Simulation summary

## monoclinic ZrO2 in P2_1/c, Zr-site Ni, charge +2, spin 1, about C1 symmetry, nucleus: Zr with 7 O at 2.03 to 2.38 Å, 2.38 Å from the atom with the most spin
PBEsol on HSE06 geometries results
remark: hardly checked against measurements for such a metal; a lower, rearranged state exists; the isotropic part is numerically unsure by about 3 MHz; the isotropic part lacks core polarization
⁹¹Zr Fermi contact term A_iso: 6.21 MHz